Simulation summary

## Al1 O4 W1 in P2₁/c
r2SCAN+U results
Al 3p orbital occupancy per atom: 0.6
occupied Al 3p band centre relative to the VBM: -5.08 eV
W 5d orbital occupancy per atom: 3.2
occupied W 5d band centre relative to the VBM: -4.67 eV
O 2p orbital occupancy per atom: 5.0
occupied O 2p band centre relative to the VBM: -4.05 eV

## Ba1 C1 I1 N1 O1 in Pnma
DFT-HSE06 results
calculated Eg: 5.66 eV

## Sr2CaBiN in P4/mmm
r2SCAN+rVV10 results
me*: 0.17 mₑ

## F2 Mg1 in I4₁/amd
DFT-r2SCAN results
Mg–F nearest-neighbor distance: 1.97 Å

## C₁₄H₆Ag₂N₂NiO₁₀ in P1̄
r2SCAN+rVV10 results
average Ag Bader charge: 0.70 e
average Ni Bader charge: 1.39 e
average C Bader charge: 0.65 e
average O Bader charge: -1.11 e
average N Bader charge: -0.74 e
average H Bader charge: 0.11 e

## K4U3O10 in Cmmm
r2SCAN+U results
total ms (with SOC): 0.94 μB per formula unit

## Cr2 Mn1 O8 Sr1 in P3̄m1
r2SCAN+U results
total magnetic moment per atom: 0.42 μB/atom

## Cl6 Ga1 Li1 Rb2 in P3̄m1
r2SCAN+rVV10 results
main component Vzz of the EFG tensor at Rb: 1.97 ×10²¹ V/m²
EFG asymmetry parameter η at the Rb site: 0.00
absolute value of the nuclear quadrupole coupling constant of rubidium: 6.36 MHz
highest nuclear quadrupole resonance frequency of rubidium: 3.18 MHz
main component Vzz of the EFG tensor at Li: 0.055 ×10²¹ V/m²
EFG asymmetry parameter η at the Li site: 0.00

## Ac2 Bi1 K3 O6 in C2/m
DFT-r2SCAN results
hole mass mh at 5 degrees from [101̄]: 5.0 mₑ
effective hole mass parallel to b: 8.8 mₑ
hole mass mh at 4 degrees from [101]: 11 mₑ

## WPd6Ag in P4/mmm
DFT-r2SCAN results
Fermi-level density of states g(EF) in the presence of SOC: 0.33 per eV per atom

## Ga1 Nb12 Sn3 in Pmmm, 119Sn Mössbauer parameters
DFT-r2SCAN results
site-averaged isomer shift δIS (CaSnO₃ or SnO₂ reference): 1.40 mm/s

## Mn3PaSe6 in R3
DFT-r2SCAN results
Mn spin moment magnitude (with SOC): 4.26 Bohr magnetons
Pa spin moment magnitude (with SOC): 0.37 Bohr magnetons
total ms (with SOC): 13.98 μB per formula unit

## In2 Pd2 Y1 in P2₁/m
DFT-r2SCAN results
elastic stiffness C11: 179 GPa
elastic stiffness C12: 65.7 GPa
elastic stiffness C13: 65.2 GPa
elastic stiffness C22: 150 GPa
elastic stiffness C23: 74.2 GPa
elastic stiffness C33: 136 GPa

## Co2 Fe1 Ga4 in I4/mmm
DFT-r2SCAN results
interband part of Im ε(ω) at a photon energy of 0.5 eV: 38
interband part of Im ε(ω) at a photon energy of 0.75 eV: 43
interband part of Im ε(ω) at a photon energy of 1 eV: 39
interband part of Im ε(ω) at a photon energy of 1.25 eV: 40
interband part of Im ε(ω) at a photon energy of 1.5 eV: 30
interband part of Im ε(ω) at a photon energy of 2 eV: 16

## ScNiSb2 in P4/nmm
DFT-r2SCAN results
Sc 3d partial density of states at the Fermi level per eV per Sc atom: 0.70
Ni 3d partial density of states at the Fermi level per eV per Ni atom: 0.73
Sb 5s partial density of states at the Fermi level per eV per Sb atom: 0.032
Sb 5p partial density of states at the Fermi level per eV per Sb atom: 0.37

## Ca2 O4 Si1 in C2/c
r2SCAN shifted to the HSE06 gap results
static index of refraction (electronic only): 1.68
high-frequency dielectric constant ε∞: 2.81
index of refraction at 589 nm: 1.69
zero-frequency electronic birefringence Δn(0): 0.016
birefringence at 589 nm: 0.016
Abbe number (νd): 58
expt.: Ca2 O4 Si1 (β (larnite), P21/c): refractive index 1.715 (at 589 nm); Ca2 O4 Si1 (β, P21/c): size of the birefringence 0.016